Computed values

| Formula | Symmetry | Case | Method | Remark | Substitution energy [eV] |
|---|---|---|---|---|---|
| ZnRb2P2Se6 | P-1 | chlorine replacing selenium (Cl_Se) (site 5 of 6), 1 out of 24 | PBEsol | - | -0.05 |
| SrMgPdZn | R3m | Ca substituting for Sr, 1 in 13 | LDA | doubtful: it includes the strain energy of another functional's geometry | 0.03 |
| D03 Fe3Ga | Fm-3m | Mn substituting for Ga, 1 in 8 | PET-OMat-S (machine-learned potential) | - | 0.50 |
| TiAl3-type InPd3 | I4/mmm | tungsten replacing palladium (W_Pd) (site 2 of 2), 1 out of 24 | LDA | doubtful: it includes the strain energy of another functional's geometry | 2.03 |
| Sc2MoAl3 | R-3m | Hf substituting for Sc, 1 in 16 | rev-vdW-DF2 | doubtful: it includes the strain energy of another functional's geometry | 0.07 |
| A15 CoV3 | - | iridium replacing vanadium (Ir_V), 1 out of 24 | HSE06 | - | -0.65 |
| NiCo14Ir | P4/mmm | gold replacing cobalt (Au_Co) (site 5 of 5), 1 out of 28 | r²SCAN | - | 1.01 |
| Y2RhSi2 | C2/m | Pt substituting for Rh, 1 in 6 | r2SCAN+SOC | doubtful: it includes the strain energy of another functional's geometry | -0.34 |